* Ta2O5 in Cmmm, (010) surface, film 19.3 angstroms in thickness: DFT (LDA) mean distance to the closest neighbouring atom 1.923 Å, vertical distance between the film's topmost and bottommost nuclei 17.42 Å, minimum distance between any two atoms 1.872 Å
* Y3Sc4InN8 in Pmmm, neutral yttrium-on-scandium antisite defect, 32-site supercell, all Δμ = 0 relative to the elemental phases: SevenNet-l3i5+D3(BJ) (machine-learned potential) formation energy 0.29 eV